Computed values

1. Si2GeO6 in No. 5, +0.5% uniaxial strain along [010]: rigid-ion Morse (force field) cell volume per atom 13.8 Å3/atom